Simulation summary

| Formula | Symmetry | Functional | Remark | Mixing energy relative to LaAlO3 and BiAlO3 in the Pm-3m structure [meV/atom] |
|---|---|---|---|---|
| LaBi3Al4O12 | Im-3m | MACE-MPA-0 (machine-learned potential) | doubtful: the cell and its end members may not have kept one structure | 0.354 |